At the r²SCAN level, a molybdenum atom occupying a ruthenium lattice site (Mo_Ru) in tetragonal Al2CuIrRu2 (P4/mmm, tetragonal) (1 of 8 replaced) shows a density of states within about 0.4 eV of the Fermi level of 0.748 states/eV per atom.
According to r²SCAN, orthorhombic Al8Cu2Co3 (Cmmm, orthorhombic) has a density of states within about 0.4 eV of the Fermi level of 0.352 states/eV per atom.
According to r²SCAN, Se substituting for S (next to 3 Co and 1 S) in Co3CuS8 (R-3) (1 in 16) has a density of states within about 0.4 eV of the Fermi level of 0.550 states/eV per atom.
At the mBEEF level, monoclinic Nb3Ti4 (P21/m, monoclinic) shows a density of states within about 0.4 eV of the Fermi level of 1.490 states/eV per atom.
According to PBEsol, orthorhombic Al3NiY (Pnma, orthorhombic) has a density of states within about 0.4 eV of the Fermi level of 0.449 states/eV per atom.
At the TM level, a neutral tungsten vacancy (Vac_W) (next to 1 Ge and 9 Si) in orthorhombic W4VGe2Si8 (Fmm2, orthorhombic) (45-atom simulation cell) shows a density of states within about 0.4 eV of the Fermi level of 0.260 states/eV per atom.
At the LDA level, hexagonal Al3PdIrNiZr3 (P-6, hexagonal) shows a density of states within about 0.4 eV of the Fermi level of 0.477 states/eV per atom.
According to vdW-DF-cx, a rhodium atom occupying a vanadium lattice site (Rh_V) in paramontroseite vanadium dioxide (Pnma, orthorhombic) (1 of 8 replaced) has a density of states within about 0.4 eV of the Fermi level of 0.479 states/eV per atom, a spin polarisation near the Fermi level of 69.67 %, a net spin moment of the cell of 5.805 μB and a largest spin moment on one atom of 1.103 μB.